Relaxed structures from a DFT study of CH2CH2OH adsorbed on Mo(110) precovered with 3.6 PF3 per nm²

They can include metastable forms and reference structures, such as a clean host or a free molecule. Learned potentials proposed many of the starting structures, and made any amorphous part.

A slab (C2F12H5Mo64OP4), relaxed in rev-vdW-DF2 with the first 32 atoms held:
88
Lattice="10.9074 0 0 -3.6358 10.2836 0 0 0 22.5" pbc="T T F"
Mo 0 0 6
Mo 2.727 0 6
Mo 5.454 0 6
Mo 8.181 0 6
Mo -0.909 2.571 6
Mo 1.818 2.571 6
Mo 4.545 2.571 6
Mo 7.272 2.571 6
Mo -1.818 5.142 6
Mo 0.909 5.142 6
Mo 3.636 5.142 6
Mo 6.363 5.142 6
Mo -2.727 7.713 6
Mo 0 7.713 6
Mo 2.727 7.713 6
Mo 5.454 7.713 6
Mo 0.909 1.285 8.226
Mo 3.636 1.285 8.226
Mo 6.363 1.285 8.226
Mo 9.089 1.285 8.226
Mo 0 3.856 8.226
Mo 2.727 3.856 8.226
Mo 5.454 3.856 8.226
Mo 8.181 3.856 8.226
Mo -0.909 6.427 8.226
Mo 1.818 6.427 8.226
Mo 4.545 6.427 8.226
Mo 7.272 6.427 8.226
Mo -1.818 8.998 8.226
Mo 0.909 8.998 8.226
Mo 3.636 8.998 8.226
Mo 6.363 8.998 8.226
Mo 10.898 0.004 10.415
Mo 1.832 2.582 10.447
Mo 7.262 2.558 10.434
Mo 2.747 7.728 10.437
Mo 5.449 7.703 10.448
Mo -0.94 10.275 10.443
Mo 5.439 0.007 10.473
Mo 8.179 0.011 10.487
Mo 4.54 2.573 10.485
Mo 9.995 2.567 10.494
Mo 0.91 5.113 10.465
Mo 3.633 5.139 10.481
Mo 6.373 5.148 10.461
Mo -1.802 5.156 10.455
Mo 0.007 7.704 10.474
Mo 8.176 7.712 10.477
Mo 0.906 1.255 12.65
Mo 9.045 1.282 12.634
Mo 0.047 3.833 12.616
Mo 5.474 3.853 12.606
Mo -0.936 6.431 12.629
Mo 1.842 6.412 12.649
Mo 7.297 6.434 12.615
Mo 4.559 6.47 12.615
Mo -1.811 8.99 12.605
Mo 0.895 8.991 12.579
Mo 3.612 9.008 12.594
Mo 3.64 1.272 12.651
Mo 6.319 1.254 12.662
Mo 2.733 3.866 12.678
Mo 8.158 3.864 12.65
Mo 6.341 8.946 12.672
O 4.227 3.79 14.537
C 4.843 1.389 14.627
H 5.947 1.153 14.751
P 1.165 6.789 14.835
P 5.641 8.208 14.759
P 0.839 1.085 14.989
P 8.359 3.819 14.987
F 4.917 6.663 14.985
H 4.37 0.51 15.1
H 4.178 4.615 15.072
F -0.402 6.59 15.24
C 4.525 2.612 15.45
F 1.3 8.214 15.566
F 4.476 8.909 15.62
F -1.131 3.901 15.716
F 10.39 0.863 15.798
F 7.809 2.582 15.842
F -1.967 10.236 15.762
F 1.362 2.298 15.894
F 7.653 4.942 15.879
F 6.614 7.984 16.002
H 3.623 2.483 16.058
H 5.365 2.952 16.071
F 1.734 5.936 16.061

A slab (C2F12H5Mo64OP4), relaxed in rev-vdW-DF2 with the first 32 atoms held:
88
Lattice="10.9074 0 0 -3.6358 10.2836 0 0 0 22.5" pbc="T T F"
Mo 0 0 6
Mo 2.727 0 6
Mo 5.454 0 6
Mo 8.181 0 6
Mo -0.909 2.571 6
Mo 1.818 2.571 6
Mo 4.545 2.571 6
Mo 7.272 2.571 6
Mo -1.818 5.142 6
Mo 0.909 5.142 6
Mo 3.636 5.142 6
Mo 6.363 5.142 6
Mo -2.727 7.713 6
Mo 0 7.713 6
Mo 2.727 7.713 6
Mo 5.454 7.713 6
Mo 0.909 1.285 8.226
Mo 3.636 1.285 8.226
Mo 6.363 1.285 8.226
Mo 9.089 1.285 8.226
Mo 0 3.856 8.226
Mo 2.727 3.856 8.226
Mo 5.454 3.856 8.226
Mo 8.181 3.856 8.226
Mo -0.909 6.427 8.226
Mo 1.818 6.427 8.226
Mo 4.545 6.427 8.226
Mo 7.272 6.427 8.226
Mo -1.818 8.998 8.226
Mo 0.909 8.998 8.226
Mo 3.636 8.998 8.226
Mo 6.363 8.998 8.226
Mo 10.897 0.005 10.413
Mo 1.832 2.58 10.448
Mo 7.262 2.56 10.438
Mo 2.744 7.728 10.439
Mo 5.448 7.703 10.45
Mo -0.939 10.273 10.443
Mo 5.441 0.008 10.472
Mo 8.177 0.011 10.488
Mo 4.541 2.574 10.486
Mo 9.994 2.566 10.493
Mo 0.913 5.112 10.458
Mo 3.633 5.139 10.484
Mo 6.372 5.147 10.463
Mo -1.8 5.154 10.451
Mo 0.005 7.706 10.471
Mo 8.175 7.713 10.475
Mo 0.915 1.261 12.643
Mo 3.638 1.264 12.647
Mo 9.047 1.284 12.637
Mo 0.036 3.848 12.614
Mo 5.47 3.861 12.613
Mo -0.925 6.423 12.611
Mo 7.31 6.431 12.612
Mo 4.567 6.478 12.615
Mo -1.809 8.982 12.609
Mo 0.895 8.976 12.586
Mo 3.606 9.016 12.599
Mo 6.317 1.252 12.665
Mo 2.734 3.865 12.669
Mo 8.156 3.856 12.655
Mo 1.836 6.425 12.65
Mo 6.344 8.95 12.661
O 4.194 3.774 14.538
C 4.824 1.375 14.624
H 5.932 1.165 14.755
P 5.756 8.231 14.792
P 0.818 1.268 14.987
P 8.185 3.81 15.003
P 1.557 6.657 14.957
F 4.985 6.74 15.019
H 4.368 0.486 15.095
H 4.057 4.577 15.093
C 4.465 2.589 15.446
F 0.146 6.429 15.665
F 1.907 8.013 15.723
F 4.707 8.986 15.735
F 10.374 0.999 15.789
F 7.748 2.498 15.81
F 1.227 2.589 15.799
F -1.393 4.08 15.831
F 7.26 4.808 15.848
F 1.717 0.273 15.862
H 3.544 2.445 16.02
F 2.382 5.701 15.968
F 6.813 7.948 15.951
H 5.277 2.928 16.104

A slab (C2F12H5Mo64OP4), relaxed in rev-vdW-DF2 with the first 32 atoms held:
88
Lattice="10.9074 0 0 -3.6358 10.2836 0 0 0 22.5" pbc="T T F"
Mo 0 0 6
Mo 2.727 0 6
Mo 5.454 0 6
Mo 8.181 0 6
Mo -0.909 2.571 6
Mo 1.818 2.571 6
Mo 4.545 2.571 6
Mo 7.272 2.571 6
Mo -1.818 5.142 6
Mo 0.909 5.142 6
Mo 3.636 5.142 6
Mo 6.363 5.142 6
Mo -2.727 7.713 6
Mo 0 7.713 6
Mo 2.727 7.713 6
Mo 5.454 7.713 6
Mo 0.909 1.285 8.226
Mo 3.636 1.285 8.226
Mo 6.363 1.285 8.226
Mo 9.089 1.285 8.226
Mo 0 3.856 8.226
Mo 2.727 3.856 8.226
Mo 5.454 3.856 8.226
Mo 8.181 3.856 8.226
Mo -0.909 6.427 8.226
Mo 1.818 6.427 8.226
Mo 4.545 6.427 8.226
Mo 7.272 6.427 8.226
Mo -1.818 8.998 8.226
Mo 0.909 8.998 8.226
Mo 3.636 8.998 8.226
Mo 6.363 8.998 8.226
Mo 0.005 0.015 10.437
Mo 7.301 2.591 10.443
Mo 1.816 10.276 10.414
Mo 2.727 0.005 10.485
Mo -0.892 2.562 10.471
Mo 1.804 2.559 10.453
Mo 4.55 2.571 10.485
Mo -1.816 5.137 10.476
Mo 0.92 5.15 10.467
Mo 6.364 5.143 10.482
Mo 3.646 5.154 10.454
Mo -0.011 7.703 10.454
Mo 2.726 7.719 10.473
Mo 5.443 7.7 10.45
Mo 8.169 7.713 10.482
Mo 4.538 10.265 10.466
Mo 6.335 1.249 12.636
Mo 3.625 1.292 12.628
Mo 9.116 1.287 12.62
Mo 5.52 3.84 12.625
Mo -0.027 3.863 12.642
Mo 2.774 3.914 12.646
Mo 8.175 3.854 12.625
Mo -0.919 6.432 12.645
Mo 1.804 6.42 12.606
Mo 4.53 6.445 12.612
Mo 7.293 6.404 12.63
Mo -1.819 9.04 12.613
Mo 3.628 9.002 12.618
Mo 6.349 9.01 12.643
Mo 0.977 1.274 12.683
Mo 0.866 8.934 12.689
C 9.463 2.882 14.388
H 0.62 3.87 14.575
H 9.16 1.826 14.684
P 3.61 4.548 14.701
P 0.379 8.019 14.776
O 0.622 1.792 14.931
H 8.708 3.502 14.927
P 6.675 8.401 14.871
P 6.076 0.984 14.956
C -0.07 3.06 15.027
F 4.045 6.109 15.049
F -0.785 6.803 14.983
F 7.106 6.845 15.178
F 5.004 3.986 15.339
H 1.5 1.871 15.36
F 4.659 1.166 15.682
F 1.444 7.204 15.664
F 2.834 9.915 15.71
F -3.106 9.042 15.795
F 6.89 1.935 15.951
F 5.524 8.437 15.963
F -0.197 8.859 16.004
H -0.129 3.375 16.083
F 2.787 4.345 16.075

A slab (C2F12H5Mo64OP4), relaxed in rev-vdW-DF2 with the first 32 atoms held:
88
Lattice="10.9074 0 0 -3.6358 10.2836 0 0 0 22.5" pbc="T T F"
Mo 0 0 6
Mo 2.727 0 6
Mo 5.454 0 6
Mo 8.181 0 6
Mo -0.909 2.571 6
Mo 1.818 2.571 6
Mo 4.545 2.571 6
Mo 7.272 2.571 6
Mo -1.818 5.142 6
Mo 0.909 5.142 6
Mo 3.636 5.142 6
Mo 6.363 5.142 6
Mo -2.727 7.713 6
Mo 0 7.713 6
Mo 2.727 7.713 6
Mo 5.454 7.713 6
Mo 0.909 1.285 8.226
Mo 3.636 1.285 8.226
Mo 6.363 1.285 8.226
Mo 9.089 1.285 8.226
Mo 0 3.856 8.226
Mo 2.727 3.856 8.226
Mo 5.454 3.856 8.226
Mo 8.181 3.856 8.226
Mo -0.909 6.427 8.226
Mo 1.818 6.427 8.226
Mo 4.545 6.427 8.226
Mo 7.272 6.427 8.226
Mo -1.818 8.998 8.226
Mo 0.909 8.998 8.226
Mo 3.636 8.998 8.226
Mo 6.363 8.998 8.226
Mo 10.898 0.005 10.413
Mo 1.832 2.58 10.448
Mo 7.261 2.56 10.437
Mo 2.745 7.728 10.439
Mo 5.448 7.703 10.45
Mo -0.94 10.273 10.443
Mo 5.441 0.008 10.472
Mo 8.177 0.01 10.488
Mo 4.54 2.573 10.486
Mo 9.994 2.566 10.494
Mo 0.912 5.112 10.459
Mo 3.633 5.139 10.483
Mo 6.372 5.147 10.463
Mo -1.8 5.155 10.452
Mo 0.005 7.706 10.471
Mo 8.176 7.713 10.476
Mo 0.913 1.259 12.645
Mo 3.638 1.265 12.647
Mo 9.046 1.283 12.636
Mo 0.038 3.845 12.615
Mo 5.47 3.859 12.612
Mo -0.926 6.424 12.613
Mo 1.836 6.422 12.649
Mo 7.309 6.431 12.614
Mo 4.565 6.476 12.615
Mo -1.809 8.982 12.61
Mo 0.895 8.978 12.585
Mo 3.607 9.014 12.598
Mo 6.317 1.252 12.664
Mo 2.733 3.865 12.671
Mo 8.156 3.857 12.654
Mo 6.344 8.948 12.663
O 4.198 3.776 14.539
C 4.827 1.376 14.624
H 5.933 1.159 14.756
P 5.73 8.229 14.785
P 1.504 6.672 14.946
P 0.823 1.228 14.989
P 8.213 3.799 15.001
F 4.971 6.727 15.013
H 4.366 0.489 15.094
H 4.076 4.582 15.092
C 4.476 2.592 15.447
F 0.074 6.447 15.621
F 1.827 8.037 15.711
F 4.653 8.975 15.707
F 1.712 0.205 15.842
F 10.379 0.963 15.792
F 1.252 2.529 15.821
F 7.756 2.494 15.809
F -1.349 4.033 15.814
F 7.323 4.816 15.861
H 3.558 2.45 16.029
F 2.307 5.728 15.981
F 6.767 7.963 15.965
H 5.293 2.931 16.098

A slab (C2F12H5Mo64OP4), relaxed in rev-vdW-DF2 with the first 32 atoms held:
88
Lattice="10.9074 0 0 -3.6358 10.2836 0 0 0 22.5" pbc="T T F"
Mo 0 0 6
Mo 2.727 0 6
Mo 5.454 0 6
Mo 8.181 0 6
Mo -0.909 2.571 6
Mo 1.818 2.571 6
Mo 4.545 2.571 6
Mo 7.272 2.571 6
Mo -1.818 5.142 6
Mo 0.909 5.142 6
Mo 3.636 5.142 6
Mo 6.363 5.142 6
Mo -2.727 7.713 6
Mo 0 7.713 6
Mo 2.727 7.713 6
Mo 5.454 7.713 6
Mo 0.909 1.285 8.226
Mo 3.636 1.285 8.226
Mo 6.363 1.285 8.226
Mo 9.089 1.285 8.226
Mo 0 3.856 8.226
Mo 2.727 3.856 8.226
Mo 5.454 3.856 8.226
Mo 8.181 3.856 8.226
Mo -0.909 6.427 8.226
Mo 1.818 6.427 8.226
Mo 4.545 6.427 8.226
Mo 7.272 6.427 8.226
Mo -1.818 8.998 8.226
Mo 0.909 8.998 8.226
Mo 3.636 8.998 8.226
Mo 6.363 8.998 8.226
Mo 5.485 0.01 10.443
Mo -0.903 2.581 10.45
Mo 1.8 2.556 10.438
Mo -2.717 7.724 10.437
Mo 2.713 7.703 10.448
Mo 4.555 10.279 10.414
Mo 4.54 2.578 10.471
Mo 7.277 2.571 10.476
Mo 0.911 5.145 10.483
Mo 6.345 5.129 10.453
Mo 9.08 5.136 10.463
Mo 3.633 5.172 10.459
Mo 0.005 7.71 10.486
Mo 5.458 7.717 10.494
Mo -3.633 10.273 10.488
Mo -0.896 10.275 10.472
Mo 0.938 1.27 12.597
Mo 3.651 1.304 12.583
Mo 6.354 1.302 12.61
Mo -0.019 3.808 12.614
Mo 2.708 3.862 12.649
Mo 5.472 3.858 12.613
Mo 8.145 3.852 12.614
Mo -0.926 6.425 12.612
Mo 4.506 6.44 12.616
Mo 0.907 9.018 12.648
Mo 3.634 9.026 12.645
Mo 6.407 9.001 12.636
Mo 9.11 1.336 12.664
Mo 1.813 6.418 12.672
Mo 7.297 6.426 12.654
Mo -1.772 9.031 12.664
O 0.346 6.504 14.54
C -0.284 8.904 14.625
P 9.737 2.059 14.782
H -1.39 9.124 14.756
P 3.083 3.586 14.934
F -0.417 3.567 15.009
P 7.208 6.476 15
P 3.72 9.086 14.989
H 0.459 5.696 15.09
H 0.181 9.79 15.093
C 0.062 7.688 15.448
F 4.529 3.803 15.584
F -0.081 1.319 15.696
F 2.78 2.21 15.69
F 5.844 6.28 15.794
F 3.271 7.802 15.838
F 7.692 7.764 15.819
F 5.074 9.34 15.792
F 2.844 10.132 15.827
F 8.056 5.429 15.866
F 8.708 2.318 15.97
F 2.301 4.515 15.994
H 0.977 7.829 16.034
H -0.759 7.347 16.094

A slab (C2F12H5Mo64OP4), relaxed in rev-vdW-DF2 with the first 32 atoms held:
88
Lattice="10.9074 0 0 -3.6358 10.2836 0 0 0 22.5" pbc="T T F"
Mo 0 0 6
Mo 2.727 0 6
Mo 5.454 0 6
Mo 8.181 0 6
Mo -0.909 2.571 6
Mo 1.818 2.571 6
Mo 4.545 2.571 6
Mo 7.272 2.571 6
Mo -1.818 5.142 6
Mo 0.909 5.142 6
Mo 3.636 5.142 6
Mo 6.363 5.142 6
Mo -2.727 7.713 6
Mo 0 7.713 6
Mo 2.727 7.713 6
Mo 5.454 7.713 6
Mo 0.909 1.285 8.226
Mo 3.636 1.285 8.226
Mo 6.363 1.285 8.226
Mo 9.089 1.285 8.226
Mo 0 3.856 8.226
Mo 2.727 3.856 8.226
Mo 5.454 3.856 8.226
Mo 8.181 3.856 8.226
Mo -0.909 6.427 8.226
Mo 1.818 6.427 8.226
Mo 4.545 6.427 8.226
Mo 7.272 6.427 8.226
Mo -1.818 8.998 8.226
Mo 0.909 8.998 8.226
Mo 3.636 8.998 8.226
Mo 6.363 8.998 8.226
Mo 1.825 2.563 10.415
Mo 0.911 5.109 10.442
Mo 3.642 5.158 10.446
Mo -2.72 7.737 10.438
Mo 1.809 10.27 10.433
Mo 7.265 10.276 10.447
Mo 2.738 0.002 10.488
Mo 8.183 0.012 10.461
Mo -0.908 2.566 10.477
Mo 4.542 2.566 10.494
Mo 7.279 2.59 10.454
Mo 6.336 5.132 10.466
Mo 9.079 5.145 10.475
Mo 0.012 7.701 10.473
Mo 2.731 7.708 10.484
Mo 5.452 7.709 10.482
Mo 3.648 1.241 12.634
Mo 6.379 1.266 12.65
Mo 9.089 1.31 12.614
Mo 2.7 3.843 12.65
Mo 8.195 3.829 12.63
Mo -0.008 3.86 12.603
Mo 5.415 3.892 12.616
Mo -0.909 6.412 12.579
Mo -1.801 8.979 12.594
Mo 3.626 9.016 12.605
Mo 6.398 9.025 12.615
Mo 0.868 1.247 12.672
Mo 1.806 6.426 12.651
Mo 4.553 6.436 12.679
Mo 7.249 6.445 12.651
Mo 0.895 8.946 12.661
O 3.984 7.822 14.537
C 1.515 7.601 14.627
P 0.41 0.331 14.756
P 7.856 5.904 14.821
H 0.922 8.562 14.752
P 6.272 1.447 14.986
P 2.558 3.719 14.989
F 6.458 9.425 14.984
H 0.845 6.861 15.1
H 4.777 8.056 15.07
F 8.188 4.346 15.195
F -1.731 6.48 15.538
C 2.774 7.71 15.45
F -2.177 9.734 15.604
F 5.871 2.811 15.712
F 5.295 0.514 15.845
F 2.807 2.366 15.796
F 1.211 4.116 15.76
F 7.569 1.165 15.877
F 3.522 4.62 15.898
F -0.11 1.167 16.009
F 6.892 6.138 16.072
H 2.954 6.818 16.059
H 2.813 8.617 16.07
